DFT results

Q: What does Meep, on r2SCAN give for Mo$_2$AlGe$_3$ (molybdenum aluminum germanide) (No. 5) (gap: HSE06, wavelength: 365, period: 100, width: 30, height: 150) (remark: a lower bound)?
A: The wire-grid polarisation extinction ratio for 365 nm light is 67.6 dB.

Q: What does Meep, on r2SCAN with the gap of HSE06 give for MgNb$_2$O$_4$ (magnesium niobium oxide) (No. 58)?
A: The wire-grid polarisation extinction ratio for 365 nm light is 14.6 dB and the WGP transmittance at 365 nm is 76 %.

Task: estimate the Meep, on r2SCAN result for W$_2$CuGaAl$_4$ intermetallic (No. 115).
Answer: wire-grid polarisation extinction ratio for 365 nm light 53.9 dB and WGP transmittance at 365 nm 57 %

Task: estimate the Meep, on r2SCAN result for InSn$_3$As (indium tin arsenide) (No. 111).
Answer: wire-grid polarisation extinction ratio for 365 nm light 47.3 dB and WGP transmittance at 365 nm 61 %